First-principles data

cubic niobium chromium carbide (Nb3CrC4) (Pm-3m), under biaxial strain of +1% in the (001) plane
functional: LAK
net magnetic moment μ: 0.3 μB per atom